PBEsol gives CsRb2InBr3Cl in Pm, monoclinic (+0.8% (001) biaxial strain) a calculated band gap of 3.10 eV.

In experiments on unstrained Ru2Ge3 (tetragonal (high-temperature), P-4c2), the band gap is 0.34 eV (high-temperature phase, from resistivity, resistivity vs temperature). r2SCAN gives Ru2Ge3 in P-4c2 (+3% biaxial strain in the (001) plane, other dimensions held) a calculated band gap of 0.36 eV.

TM gives Mg3Y in Pm-3m a calculated band gap of 0.00 eV.

HSE06 predicts that Nb2RuCu in Fm-3m has a calculated band gap of 0.00 eV.